DFT results

Task: estimate the MACE-MPA-0 (machine-learned potential) result for Pd$_{3}$PtNi$_{4}$Ge$_{2}$Ti$_{2}$ [I4mm] (remark: doubtful: the cell and its end members may not have kept one structure).
Answer: energy of mixing from Pd2Ni2GeTi and Pt2Ni2GeTi in the P4mm structure -20.30 meV/atom